DFT results

An In atom (bonded to 6 O; 3.02 Å from the defect) at interstitial H (charge +1; as a hydroxyl; nearest metals In at 2.6 Å, In at 2.7 Å, In at 2.8 Å, In at 2.9 Å and In at 3.0 Å) in amorphous In-Zn-O with In:Zn = 2:1 was studied in HSE06 on r²SCAN geometries (remark: such values missed their lab check, which had only other elements; a learned potential made the glass), where its C_Q(¹¹⁵In) equals 135 MHz.